DFT results

According to PBEsol on r²SCAN+rVV10 geometries, a vacuum-separated Hf0.5Zr0.5O2 (101) slab containing 6 cation planes and constructed from the tetragonal structure (space group P42/nmc) (hkl referred to a 3.6×3.6×5.2 Å cell, Hf/Zr alternating planes, clean surfaces, 2 Ga substituting Hf and 1 O vacancy per 45 Å², dopants in the topmost cation layer) (remark: not checked against measurements; the doped film is only metastable) has a Ga solution energy with β-Ga2O3 as the Ga source and monoclinic HfO2 as the sink of 0.192 eV per Ga and a change in vacuum-level discontinuity on dopant incorporation (surface near the dopants minus remote surface) of 0.02 eV.
According to hybrid DFT (HSE06), the (Na_i + S_O) complex in quartz (SiO2) (P3221) (charge 0, spin 1/2, about C1 symmetry, nucleus: Si with 3 O at 1.69 to 1.73 Å and 1 S at 2.24 Å, with the most spin) (remark: the isotropic part lacks core polarization) has an isotropic hyperfine constant a(²⁹Si) of -1335 MHz and a b(²⁹Si) (A∥ = a + 2b) of -44.1 MHz.
At the DFT (r2SCAN) level, NbAl3 (I4/mmm) (D022 structure, uniaxial tension along [100] at a constant hydrostatic pressure of 4 GPa, all other stress components relaxed, stress and strain measured from the hydrostatic state) (remark: not checked against measurements; in r2SCAN an instability sets in before the peak) shows an ideal tensile strength (first maximum of the true stress) of 26.6 GPa and a critical engineering strain εc at peak tensile stress of 15 %.
At the ωB97M-V//ωB97X-D3(BJ) level, the gas-phase dissociation Nb(O)HEt2⁻ (rearranged) → Nb(O)HEt + C2H5⁻ (remark: not checked against measurements) shows a dissociation energy at 0 K of 3.88 eV.
At the HSE06 on r²SCAN geometries level, a Zn atom (bonded to 4 O at 1.92 to 2.03 Å) in amorphous In-Ga-Zn oxide (In:Ga:Zn = 2:1:3) (defect-free, quenched sample 5) (remark: such values missed their lab check; a learned potential made the glass) shows a zinc-67 quadrupolar coupling C_Q of 23.8 MHz.
At the LAK on r²SCAN geometries level, an O atom (bonded to 3 In and 1 Zn; 3.51 Å from the defect) at an O vacancy with one H 2.7 Å away (charge -1; as H on metal; the missing O was bonded to 3 In and 1 Zn; the metals nearest to the vacant site are In at 1.5 Å, In at 2.1 Å, Zn at 2.2 Å, In at 2.4 Å and In at 3.7 Å) in amorphous In-Zn-O with In:Zn = 2:1 (remark: such values missed their lab check; a learned potential made the glass; it may ionize in a larger cell; metals trap two of the electrons, and in HSE06 such forms are almost never as stable as charge +1) shows a ¹⁷O C_Q of -1.16 MHz.
At the hybrid DFT (HSE06) level, an Al atom (bonded to 4 O at 1.72 to 1.85 Å; 2.2 Å from the defect's centre; 2.2 Å into the amorphous Al2O3 from the interface) at an O vacancy (charge +2; 2.1 Å into the amorphous Al2O3 from the interface) in a stack of bilayer of a-Al2O3 on top of a-In3GaZn2O8 (remark: one small model of the interface; includes a wider rearrangement of the stack; atoms move off their sites) shows a ground-state IAO charge of Al of 1.37 e.
According to harmonic transition-state theory on RPBE//rev-vdW-DF2, CH2NH_ad → CH2N_ad + H_ad on the (010) facet of ScSi terminated by both Sc and Si (axis lengths c < a < b) has a decadic logarithm of the forward rate coefficient in s⁻¹ at 200 °C of 2.3, a decadic logarithm of the forward rate coefficient in s⁻¹ at 300 °C of 4.2, a decadic logarithm of the forward rate coefficient in s⁻¹ at 400 °C of 5.6, a log10 kb (s⁻¹ per site, unit coverages) at 300 °C of 1.6 and a log₁₀ of the surface reaction probability per collision from the gas phase at 300 °C of -2.6.
At the DFT (PBEsol) level, a single Os adatom on clean α-Al2O3(0001) (remark: the same calculation in r2SCAN+rVV10 missed its lab check on metal adatoms) shows an adatom adsorption energy E_ads (gas-phase atom as zero, negative if bound) of -2.196 eV.
According to r²SCAN-D4//ωB97X-D3(BJ), the gas-phase formation of BH2CH3 and CH4 from BH(CH3)2 and H2 by protonolysis has an enthalpy change from reactants to products at 298 K of 1.7 kJ/mol.
At the r²SCAN+rVV10 level, an isolated cobalt adatom on the (111) surface of silver subjected to 3% tensile biaxial strain (remark: this method missed its lab check on metal adatoms) shows an adatom adsorption energy E_ads (gas-phase atom as zero, negative if bound) of -2.627 eV.
According to r²SCAN+rVV10, the etch step (*N)3SiF + HCl(g) → (*N)2SiClF + *NH (HCl breaking the Si-N back bond) on amorphous Si3N4 with 4.3 NH2 and 4.3 NH per nm² (at the Si that starts bonded to F at 1.60, N at 1.73, N at 1.76 and N at 1.78 Å, whose 1.73 Å bond breaks, 1.16 nm² cell) (remark: one patch of a glass that a learned potential made; one site of one small amorphous model; the surface is metastable, as it has a lower form) has an E_HOMO (slab, before reaction, vs. vacuum) of -4.91 eV and an energy of the lowest unoccupied state of the initial slab, referenced to vacuum of -1.03 eV.
At the TASK on r²SCAN geometries level, thallium-doped Si3Ge (P-4m2) with [Tl_Ge] = 1.5×10²¹ cm⁻³ (12.5% of that sublattice) (chemically ordered alloy, periodic neutral impurities, r2SCAN lattice of the undoped host, spin-orbit coupling neglected) (remark: not checked against measurements) shows a free holes per dopant of 1.
According to RPBE ΔSCF on r²SCAN+rVV10 geometries, a C atom (bonded to H and 2 C) of intact adsorbed hexafluoroacetylacetone (enol) on bare Al(111) (coverage 0.91 per nm²) (remark: not checked against measurements) has a core-level C 1s binding-energy shift (relative to C bonded to H and 2 C in gaseous Hhfac, after adding the adsorbate-free surface's work function) of -3.16 eV.
According to r²SCAN+rVV10, one H2O molecule in amorphous MgAl2O4 (at one cell's lowest site, centred 2.03 Å from the nearest atom of the undisturbed glass, closest contact H to O 1.47 Å, at rest) (remark: a learned potential made the glass; bonds of the glass change; for the intact gas, which may also react with the glass) has a maximum guest harmonic frequency in the frozen-host approximation of 3000 cm^-1, an ω_harm of the guest (2nd highest mode, fixed host) of 2780 cm^-1, a harmonic vibrational frequency of the guest's 3rd highest mode with the glass atoms frozen of 1650 cm^-1, a 4th highest harmonic normal-mode frequency of the gas species with the glass network fixed of 1180 cm^-1, a 5th highest harmonic normal-mode frequency of the gas species with the glass network fixed of 1050 cm^-1 and a 6th highest harmonic normal-mode frequency of the gas species with the glass network fixed of 760 cm^-1.
At the optB88-vdW//rev-vdW-DF2 level, the surface reaction between Al(CH3)3Cl* and NiCl* giving Al(CH3)2Cl* and Ni(CH3)Cl* on nickel (111) (remark: this method puts whole depositions too far uphill; a bond is so stretched that an adsorbate may be little more than its pieces; a pose with a barely broken bond is lower) shows a reaction energy with each species adsorbed separately of -0.49 eV.